First-principles data

crystal, space group, functional, result
KLiMgTe₂, I4̄m2, G0W0 with the Bethe-Salpeter equation (from r2SCAN), lowest zero-momentum exciton energy EX (G0W0/BSE) 3.83 eV; calculated binding energy of the exciton associated with the optical gap 0.24 eV
Zn₇Be₅Si₆O₂₄, P1, G0W0 with the Bethe-Salpeter equation (from r2SCAN), lowest zero-momentum exciton energy EX (G0W0/BSE) 6.22 eV
BaPdO₂, R3̄, G0W0 with the Bethe-Salpeter equation (from r2SCAN), lowest zero-momentum exciton energy EX (G0W0/BSE) 2.07 eV; lowest singlet exciton binding energy based on G0W0 quasiparticle energies 1.11 eV